r2SCAN+rVV10 gives AsH3 adsorbed on bare bixbyite-structured Y2O3(111) (non-dissociative adsorption, θ = 0.52 nm⁻²) (remark: not checked against measurements; at best metastable, as a reacted form is lower in r2SCAN+rVV10) an E_ads (negative for stable adsorption) of -0.58 eV.
ωB97M-V//r2SCAN+rVV10 predicts that H2O on clean monoclinic HfO2(001) (non-dissociative adsorption, θ = 0.95 nm⁻²) (remark: the surface is metastable, as it has a lower form; at best metastable, as a reacted form is lower in r2SCAN+rVV10) has an E_ads (negative for stable adsorption) of -1.61 eV.
RPA+rSE@PBEsol//r2SCAN+rVV10 gives H2O adsorbed on bare anatase TiO2(101) (coverage 0.86 per nm², intact) (remark: this method missed its lab check) an E_ads (negative for stable adsorption) of -1.21 eV.
r2SCAN+rVV10//rev-vdW-DF2 gives SiCl3CH2CHCH2 on the Si-terminated IrSi(011) surface (axes b < a < c) (remark: the same calculation in rev-vdW-DF2 missed its lab check) an adsorption energy (negative values indicate binding) of -1.60 eV and a formation energy relative to CH4(g), SiH4(g), HCl(g) and H2(g) of -0.94 eV.
RPBE//rev-vdW-DF2 predicts that Al(C2H5)2(MeCp) adsorbed on Al/Sc-terminated Al3Sc(111) (remark: the same calculation in rev-vdW-DF2 missed its lab check) has an adsorption energy (negative values indicate binding) of 0.09 eV and a formation energy E_f with respect to solid aluminum and gaseous CH4 and H2 of 10.60 eV.
rev-vdW-DF2 predicts that surface-bound MoOBr3 on silicon-terminated tetragonal MoSi2(112) (remark: this method missed its lab check; some starts fell apart, so it may be short-lived) has an adsorption energy (negative values indicate binding) of -3.69 eV and a formation energy relative to Mo(s), HBr(g), H2O(g) and H2(g) of -4.38 eV.
RPBE//rev-vdW-DF2 gives NiCl2 adsorbed on Si-terminated NiSi2(111) (remark: the same calculation in rev-vdW-DF2 missed its lab check) an adsorption energy (negative values indicate binding) of -2.14 eV and a formation energy E_f with respect to solid nickel and gaseous HCl and H2 of -1.18 eV.
RPBE-D3//r2SCAN+rVV10 predicts that HNEtMe adsorbed on Si(100)-(2×1), with one OH and one H on each dimer, and every OH on the same side of the row (non-dissociative adsorption, θ = 0.85 nm⁻²) (remark: not checked against measurements) has an E_ads (negative for stable adsorption) of -0.85 eV.
RPBE//rev-vdW-DF2 predicts that Ir(MeCp)(cod) adsorbed on Ir(111) precovered with 1.2 (MeCp) per nm² (1.61 nm² cell, cod: 1,5-cyclooctadiene) (remark: the same calculation in rev-vdW-DF2 missed its lab check on clean surfaces) has an adsorption energy (negative values indicate binding) of 0.57 eV.
optB88-vdW//rev-vdW-DF2 predicts that EtCpH/Ni(111) (EtCpH: 1-ethylcyclopentadiene) (remark: the same calculation in rev-vdW-DF2 missed its lab check) has an adsorption energy (negative values indicate binding) of -1.73 eV and a formation energy relative to CH4(g) and H2(g) of 5.35 eV.
HSE06-D3//r2SCAN+rVV10 predicts that MeCHO adsorbed on dried amorphous SiO2, with strained, exposed Si and 1.4 free OH per nm² (non-dissociative adsorption, θ = 0.69 nm⁻²) (remark: the same calculation in r2SCAN+rVV10 missed its lab check; one small patch, and a learned potential made the glass; the surface is metastable, as it has a lower form; at best metastable, as a reacted form is lower in r2SCAN+rVV10) has an E_ads (negative for stable adsorption) of -1.18 eV.
r2SCAN+rVV10 gives HNEtMe adsorbed on bare NiAl(110) (non-dissociative adsorption, θ = 1.08 nm⁻²) (remark: this method missed its lab check) an E_ads (negative for stable adsorption) of -1.21 eV.
RPBE-D3//r2SCAN+rVV10 predicts that SiH2Cl2 on AlN(0001) with 75% of top Al sites capped by NH2 and 25% by NH3 (non-dissociative adsorption, θ = 1.00 nm⁻²) (remark: not checked against measurements; the slab has an unscreened polarization field) has an E_ads (negative for stable adsorption) of -0.35 eV.
r2SCAN+rVV10 gives NH3 adsorbed on hydroxylated wurtzite ZnO(10-10), with 3.0 terminal OH, 3.0 bridging OH and 3.0 H2O per nm² (coverage 0.75 per nm², intact) (remark: not checked against measurements) an E_ads (negative for stable adsorption) of -0.57 eV.
rev-vdW-DF2//r2SCAN+rVV10 gives adsorbed ZrCl4 on hydroxylated alpha-Al2O3(0001), 15.3 bridging OH/nm² (non-dissociative adsorption, θ = 0.73 nm⁻²) (remark: not checked against measurements) an E_ads (negative for stable adsorption) of -2.42 eV.
RPBE-D3//r2SCAN+rVV10 gives NH3 on Ge(111) whose top Ge atoms each carry one H (non-dissociative adsorption, θ = 0.80 nm⁻²) (remark: not checked against measurements) an E_ads (negative for stable adsorption) of -0.12 eV.